DFT results

* amorphous hydrogenated silicon carbide (a-SiC:H) containing 42 at.% hydrogen (Si40C44H60 model), reaction Si-C + H2S → Si-SH + H-C of one molecule with one Si-C bond, at one 1.86 Å bond picked as typical, with the attacked Si bonded to 1 H and 3 C, and the leaving C to 4 Si at angles of 95°, 104° and 109° to the bond, with the molecule beside it, before it reacts: r2SCAN+rVV10 (remark: the glass is a bond-switching model) r(Si_attacked–C_leaving) 1.86 Å, Si–S distance (attacked atom to the molecule's S) 4.35 Å, distance between the attacking molecule's sulfur and the transferring hydrogen 1.35 Å, interatomic distance between the departing C and the migrating H 3.81 Å